At the OFR2 level, HfZr2Ti2N5 [Immm, No. 71] shows an electronic density of states near the Fermi level (within about 0.2 eV) of 0.413 states/eV per atom.